Simulation summary

rhombohedral TaCaN2 in R-3m, #166 by BEEF-vdW => D(E) averaged from about 0.4 eV below to about 0.4 eV above E_F 0.327 states/eV per atom